First-principles data

| Formula | Space group | Functional | Energy of formation [eV/atom] |
|---|---|---|---|
| beta-magnesium silver antimonide | - | DFT (r2SCAN) | -0.24 |
| Pb2CdS3 | Immm, no. 71 | SevenNet-l3i5 (machine-learned potential) | -0.53 |